When amorphous Be0.7Y0.3O1.15 on monolayer MoS2 is calculated with dielectric-dependent PBE0 (remark: a learned potential made the glass; this method failed its lab check), the theoretical energy gap of the insulator is 6.943 eV.
When Au2O3 (110) [Fdd2] deposited on LaCuOS (001) [P4/nmm] is calculated with r²SCAN+rVV10 with HSE06 band edges, the ΔEv (Au2O3 relative to LaCuOS) is -0.56 eV and the ΔEc (Au2O3 relative to LaCuOS) is -0.91 eV.
When the Y5Ge3/4H-SiC (000-1) contact is calculated with r2SCAN meta-GGA, the energy per unit interface area is 1.45 J m⁻².
We ran HSE06 with spin–orbit coupling on the GaAsP (6.25% P)/CdMgS (56.25% Cd) interface (substrate: Ge(110)) (remark: this method failed a lab check: barrier for electrons) and found that its ΔEc (Cd0.5625Mg0.4375S relative to GaAs0.9375P0.0625) is -0.204 eV.
We ran r²SCAN+rVV10 on monolayer SnS2 on Sn(100) and found that its unrelaxed work of separation W_sep is 0.431 J m⁻², its equilibrium interlayer distance deq is 3.042 Å, its contact work function is 4.170 eV and its VL shift on addition of the two-dimensional layer is 0.987 eV.
We ran HSE06 with spin–orbit coupling on the AlGaN (12.5% Al)/InGaN (12.5% In) interface (substrate: ZnO(0001)) (remark: this method failed a lab check: barrier for holes) and found that its ΔEv (Al0.125Ga0.875N relative to In0.125Ga0.875N) is -0.124 eV.
When HfO2 (111) [Fm-3m] (distorted by relaxation) on Ir (111) [Fm-3m] is calculated with r²SCAN+rVV10 (remark: an idealized interface; this method failed its lab check), the inverse interface capacitance 1/Ci (ions frozen) is 0.1 m²/F and the additional equivalent oxide thickness (EOT) with clamped ions is 0.0 Å.
We ran r²SCAN with HSE06 band edges on a crystalline MoWC2/ZrO2 gate stack, with 2 interfacial O atoms per nm² (remark: a learned potential made the glass; doubtful) and found that its p-type Schottky barrier is 3.429 eV.